Simulation summary

At the r²SCAN+rVV10 level, YScSe3 (Pnma, No. 62) (temperature: 300) shows a lattice thermal conductivity in its best direction at 300 K by the Boltzmann equation in r2SCAN of 2.11 W/(m K), a mean lattice thermal conductivity with one isotope of each element at 300 K by the Boltzmann equation in r2SCAN of 1.88 W/(m K), a share of the heat-carrying phonons' scattering that is by four-phonon collisions at 300 K by the Boltzmann equation in r2SCAN of 13.7 %, a free path beyond which half of the heat is carried at 300 K by the Boltzmann equation in r2SCAN of 11.1 nm, a lattice thermal conductivity along a at 300 K by the Boltzmann equation in r2SCAN of 2.11 W/(m K) and a lattice thermal conductivity along b at 300 K by the Boltzmann equation in r2SCAN of 1.73 W/(m K).

According to r2SCAN, Cu2ZnSiSeS3 (Cm, No. 8) has a lattice thermal conductivity in its best direction at 300 K by the Boltzmann equation in r2SCAN of 7.37 W/(m K).